Computed values

AlN(10-10) slab whose top Al atoms each carry one NH2 and whose top N atoms each carry one H, reaction N-AlMeCl* + H → N-AlCl* + CH4 (ligand's removal by a hydrogen atom; following N-H* + AlMe2Cl → N-AlMeCl* + CH4; the grafted Al is bonded to one N and one NH2 of the surface), calculated in a cell of 0.93 square nanometers; HSE06-D3(BJ)//r²SCAN+rVV10; lowest unoccupied level of the slab (after the step, with any gaseous product gone, relative to vacuum) -2.04 eV
amorphous In-Ga-Zn oxide (In:Ga:Zn = 3:2:1), O atom (bonded to 1 In, 1 Ga and 1 Zn; 2.79 Å from the defect) at an O vacancy (charge 0; the missing O was bonded to 1 Ga and 3 Zn; nearest metals Zn at 1.6 Å, Ga at 1.7 Å, Zn at 2.3 Å, Zn at 2.5 Å and In at 3.2 Å); LAK on r²SCAN geometries (remark: such values missed their lab check; a learned potential made the glass); quadrupole coupling C_Q of ¹⁷O 3.60 MHz